Computed values

Q: What does RPA@r²SCAN give for orthorhombic AlIrO4 (Cmmm)?
A: The configurational energy (I41md ordering taken as zero) is 45.12 meV atom⁻¹.

Task: estimate the r2SCAN result for orthorhombic CGeSn (Imma).
Answer: configurational energy (I41md ordering taken as zero) -195.8 meV atom⁻¹

Task: estimate the HSE06 result for Hf4CO (Pmmm) (remark: doubtful: it includes the strain energy of another functional's geometry).
Answer: configurational energy (I41md ordering taken as zero) 10.62 meV atom⁻¹

Q: What does BEEF-vdW give for orthorhombic IrO4Ti (Pmmm) (remark: doubtful: it includes the strain energy of another functional's geometry)?
A: The configurational energy (I41md ordering taken as zero) is -18.09 meV atom⁻¹.

Q: What does MS0 give for orthorhombic O4TiV (Pmmm) (remark: doubtful: it includes the strain energy of another functional's geometry)?
A: The configurational energy (I41md ordering taken as zero) is -19.96 meV atom⁻¹.

Task: estimate the MS-B86bl result for tetragonal NOZr4 (P-421m) (remark: doubtful: it includes the strain energy of another functional's geometry).
Answer: configurational energy (I41md ordering taken as zero) 1.996 meV atom⁻¹

Task: estimate the PBEsol result for orthorhombic O4SnZr (Pmm2).
Answer: configurational energy (I41md ordering taken as zero) -13.47 meV atom⁻¹